Computed values

optB88-vdW//rev-vdW-DF2 gives Ti(HN(CH3)2)(N(CH3)2)CpN adsorbed on N/Ti-terminated TiN(100) (remark: the same calculation in rev-vdW-DF2 missed its lab check; some starts fell apart, so it may be short-lived) a ΔE_form (ref. Ti(s), CH4(g), NH3(g), H2(g)) of 5.97 eV.